DFT results

We ran LDA on gallium(III) nitride (+1.5% shear, axes [0001] and [1-100]) and found that its calculated minimum direct energy gap is 1.977 eV. Experimentally, unstrained GaN (wurtzite, P63mc) has a band gap of 3.42 eV (300 K).
We ran M11 on aluminium arsenide in P42/mnm, tetragonal (under uniaxial strain of -2.4% in the [110] direction) and found that its calculated minimum direct energy gap is 6.250 eV. Measurements on unstrained AlAs (phase not stated) find a smallest direct gap of 3.13 eV (4 K).